Simulation summary

formula	case	theory	remark	result
H-free amorphous silicon oxycarbide with 9 at.% C (Si₄₂C₁₀O₆₄ model)	reaction Si-O + CH3OH → Si-OCH3 + H-O of one molecule with one Si-O bond, site selected as typical, Si–O distance 1.66 Å, first shell of 3 O and 1 C for the attacked Si and 2 Si for the leaving O, Si–O–Si = 129°	PBE0-D3(BJ) on r²SCAN+rVV10 geometries	not checked against measurements; the glass is a bond-switching model	pre-reaction complex (PRC) formation energy from the free gas molecule and the empty glass host -0.59 eV
hydroxylated α-cristobalite SiO₂(101) (single silanols, 4.9 OH/nm²)	band of the symmetric Mo-Cl stretch of Cl bonded to Mo (one mode per cell) at the reacting site before the step O-MoCl4* + N2H4 → O-MoCl3(NHNH2)* + HCl (earlier: MoCl5 binds at O-H and loses Cl as HCl), 1.6 nm² surface cell	r²SCAN+rVV10	not checked against measurements	absolute IR intensity A per cell (E-field perpendicular to the surface) 19 km/mol
AlN	S_N-Si_Al associate, charge +1, spin 1/2, about Cs symmetry, nucleus: Al with 4 N at 1.87 to 1.90 Å, 4.94 Å from the atom with the most spin, mean of 2 alike	HSE06	the isotropic part lacks core polarization	smallest-magnitude principal component of A(²⁷Al) 21.6 MHz; ²⁷Al principal hyperfine constant Aii (middle in magnitude) 21.7 MHz; largest-magnitude principal value of the ²⁷Al hyperfine tensor 25.1 MHz
bixbyite Y₂O₃	Al_Y-Zr_Y associate, charge -1, on the Y site with 6 O at 2.25 to 2.33 Å, atom: Zr with 6 O at 2.01 to 2.23 Å, part of the defect	r²SCAN ΔSCF	such values missed their lab check, which had only other elements	initial-state contribution to the Zr 3d core-level shift relative to substitutional Zr on the Y site in charge state +1 -0.62 eV